DFT results

In5PbSb3Te [No. 1], temperature: 300; HSE06 hybrid DFT; relative weight of the four-phonon channel in the scattering of phonons that carry heat, from HSE06-based Boltzmann transport at room temperature 14.9 %; cutoff MFP giving half of the total lattice thermal conductivity at room temperature by the BTE with the HSE06 hybrid functional 150.0 nm